DFT results

* (11-20) CoPdSi4 surface [R-3m], 3.9 Å thick layer: r²SCAN electronic density of states near the Fermi level (within about 0.2 eV) 0.375 states/eV per atom
* Nb2Al [I4/mcm]: WC electronic density of states near the Fermi level (within about 0.4 eV) 0.733 states/eV per atom
* RaWF6 [R-3m], Li_{i}^×, 24-atom cell, μ_i = μ_i(pure element): GGA-PBEsol (remark: doubtful: it relaxed to a cell whose proportions differ from the given one's by over 8%) formation energy E_f -0.27 eV
* (110) Hf5Zn surface [P4/mmm], 6.7 Å thick layer: HSE computed VBM–CBM gap 0.00 eV
* In3SeF7 [P3m1], nanosheet, 2-layer-thick film: HSE06+D3 mean nearest-neighbor separation 2.166 Å, z_max − z_min of the atomic positions 8.682 Å, mean interlayer d-spacing 5.823 Å
* K3ScTa2O9 [P-3m1], V_{Ta}^×, 30-atom supercell: r²SCAN mean outward NN displacement Δr around the defect 0.297 Å, largest displacement of a host atom 0.882 Å
* Ag8Sn [I4/mmm]: DFT-LDA (remark: doubtful) electronic density of states near the Fermi level (within about 0.2 eV) 0.234 states/eV per atom
* Ti2RuZn [P4/mmm]: r²SCAN electronic density of states near the Fermi level (within about 0.4 eV) 0.499 states/eV per atom
* TaIrSi [Pnma], Ag_{Ta}, substitution level 1/8: r2SCAN+rVV10 electronic density of states near the Fermi level (within about 0.4 eV) 0.367 states/eV per atom
* (11-20) HfTiAsP surface [P-3m1], 7.2 Å thick layer: r²SCAN electron work function 4.21 eV
* ZrW2O8 [Pmn21], La substituting for Zr, 1 in 4: r2SCANh computed widest gap in the density of states around E_F 4.041 eV, computed energy gap between occupied and unoccupied states 0.343 eV, total spin moment m_s of the cell 1 μB, maximum local spin moment 0.271 μB [experiment: undoped ZrW2O8 (P213): band gap 4.0 eV (powder)]
* alpha-UH2O4, N_{O} (2-fold site), substitution level 1/24: r²SCAN energy of substitution 5.50 eV
* Ti4MnIr [P4/mmm], Ru_{Ir}, substitution level 1/4: r²SCAN lattice parameter along the a axis 3.055 Å, c lattice constant 9.622 Å, average distance from the impurity site to the 8 nearest atoms 2.655 Å, per-atom volume change ΔV/V_0 -0.028 %
* diiron silicide [P-3m1], Sb_{Si}, substitution level 1/12: GGA-PBEsol lattice parameter along the a axis 3.912 Å, c lattice constant 4.823 Å, average distance from the impurity site to the 8 nearest atoms 2.475 Å, per-atom volume change ΔV/V_0 2.488 %
* Pd2Au12AlIn [Cmmm]: PET-OMAD-S (machine-learned potential) ΔE_f -0.18 eV/atom
* gold [Im-3m]: DFT-LDA electronic density of states near the Fermi level (within about 0.2 eV) 0.286 states/eV per atom, average v_F 13.81 10⁵ m/s
* MgScZn3 [Cmcm]: OFR2 electronic density of states near the Fermi level (within about 0.2 eV) 0.528 states/eV per atom
* (10-10) Fe3Al2Ge surface [P63/mmc], 8.4 Å thick layer: PBEsol+DMFT maximum dynamically screened moment of a d shell in the paramagnetic state 2.038 μB, largest instantaneous d-shell moment m_inst 2.395 μB, quasiparticle mass enhancement factor m*/m_b 3.821
* Sr3Sc4O9 [R3], Pb_{Sc} (site 2 of 4), substitution level 1/8: r²SCAN total spin moment m_s of the cell 1 μB, maximum local spin moment 0.169 μB
* Ti4Rh5Cu [P4/mmm]: PBEsol+DMFT maximum dynamically screened moment of a d shell in the paramagnetic state 0.156 μB, largest instantaneous d-shell moment m_inst 1.579 μB
* Nb2Co3Ge [P63/mmc], (10-10) surface, 8.4 Å film: r²SCAN mean nearest-neighbor separation 2.393 Å, z_max − z_min of the slab's atomic positions 7.073 Å, closest atom–atom distance 2.196 Å
* Ge2Te3 [R-3m], nanosheet, 2-layer-thick film: DFT-LDA electronic density of states near the Fermi level (within about 0.2 eV) 0.592 states/eV per atom
* Sr2Sc2Ag2Te3Se3 [Amm2]: GGA-PBEsol effective mass of electrons 0.66 m_0
* SrPbTeO6 [P312]: GAM computed widest gap in the density of states around E_F 1.617 eV, computed energy gap between occupied and unoccupied states 1.617 eV